DFT results

[r²SCAN] EuMnNH2 (P4/mmm): electrons per atom (filled shells, Eu 5d) = 1.5, band centre from the Fermi level (filled shells, Eu 5d) = -4.32 eV, electrons per atom (filled shells, Eu 4f) = 6.7, band centre from the Fermi level (filled shells, Eu 4f) = -0.53 eV, electrons per atom (filled shells, Mn 3d) = 5.5, band centre from the Fermi level (filled shells, Mn 3d) = -3.32 eV
[r2SCAN+rVV10] La2Al2I (P6_3/mmc): electrons per atom (filled shells, La 5d) = 2.3, band centre from the Fermi level (filled shells, La 5d) = -1.94 eV, electrons per atom (filled shells, La 4f) = 0.1, band centre from the Fermi level (filled shells, La 4f) = -1.89 eV, electrons per atom (filled shells, Al 3p) = 2.2, band centre from the Fermi level (filled shells, Al 3p) = -2.13 eV